DFT results

cesium scandium zirconium nitride (CsSc3Zr2N6) (P-3m1) was studied in DFT (PBEsol), where its shear modulus of elasticity equals 102 GPa and its Young's modulus E equals 253 GPa.